Calculated properties

gaseous NiCl(NH2)⁻, doublet, anion of: amidochloronickel | ωB97X-D3(BJ) | Ni–Cl distance 2.174 angstrom | Ni–N distance 1.828 angstrom | bond angle ∠(Cl–Ni–N) 180 °
gaseous NiCl2(NH2Me) | PBE0-D3(BJ) | d_Ni-Cl (central atom-ligand bond) 2.126 angstrom | d_Ni-N (central atom-ligand bond) 2.018 angstrom | q_IAO of the central Ni 1.14 e | QTAIM charge on the central Ni 1.08 e
post-reactive complex in the gas-phase abstraction reaction of H atoms with NiCl2 to give NiCl and HCl, spin-1/2 state | ωB97X-D3(BJ) | length of the Ni–Cl bond that is cleaved in the reaction 2.23 angstrom | Mayer bond index of the Ni-Cl bond that the reaction cleaves 0.48 | d(H–Cl) for the bond formed by the reaction 1.29 angstrom | H-Cl MBO (bond formed on reaction) 0.94
gas-phase abstraction from NiCl2 by SiH3 to form NiCl and SiH3Cl | ωB97X-D3(BJ) | R_Ni–Cl (reacting bond in reactant 1) 2.07 angstrom | Mayer bond order (MBO) of the reactive Ni–Cl bond in the first reactant 1.15 | Ni Hirshfeld charge (first reactant) 0.41 e
the gas-phase ligand exchange Ni(CH2CHCH2)Cp + Al(CH3)2Cl → NiCpCl + Al(CH2CHCH2)(CH3)2 | ωB97X-D3(BJ) | r_Ni–Cl (new bond in product 1) 2.10 angstrom | BO_Mayer(Ni–Cl) of the new bond in product 1 1.02 | Hirshfeld partial charge on the Ni atom of the first product 0.26 e | d(Al–C) of the new bond in the second product 2.00 angstrom | second-product Mayer bond order for the newly created Al–C bond 1.48 | Hirshfeld charge of the aluminum atom in the second product 0.49 e
reactant complex of the gas-phase abstraction Ni(tmeda)Cl2 + SiH3 → Ni(tmeda)Cl + SiH3Cl, doublet; tmeda: tetramethylethylenediamine | ωB97X-D3(BJ) | length of the Ni–Cl bond that is cleaved in the reaction 2.20 angstrom | Mayer bond index of the Ni-Cl bond that the reaction cleaves 0.77 | d(Si–Cl) for the bond formed by the reaction 2.85 angstrom | Si-Cl MBO (bond formed on reaction) 0.17
reactant adduct in the vapor-phase protolysis step NiCl2 + HCOOH → Ni(HCOO)Cl + HCl, triplet state | ωB97X-D3(BJ) | length of the Ni–Cl bond that is cleaved in the reaction 2.18 angstrom | Mayer bond index of the Ni-Cl bond that the reaction cleaves 0.83 | length of the H–O bond that is cleaved in the reaction 1.00 angstrom | Mayer bond index of the H-O bond that the reaction cleaves 0.85 | d(Ni–O) for the bond formed by the reaction 2.00 angstrom | Ni-O MBO (bond formed on reaction) 0.38
transition state of the gas-phase protolysis Ni(tmeda)Cl2 + HCOOH → Ni(tmeda)(HCOO)Cl + HCl, triplet path; tmeda: tetramethylethylenediamine | ωB97X-D3(BJ) | d(Ni–Cl) of the breaking bond 2.83 angstrom | Mayer bond order for the Ni-Cl bond being cleaved 0.22 | d(H–O) of the breaking bond 1.66 angstrom | Mayer bond order for the H-O bond being cleaved 0.10 | Ni-O distance (forming bond) 2.03 angstrom | BO_Mayer(Ni–O) of the forming bond 0.57